Calculated properties

Be3CdTe4 [Cm] by GGA-PBEsol => polycrystalline shear wave velocity 2.282 km/s, elastic Debye temperature θ_D 259.0 K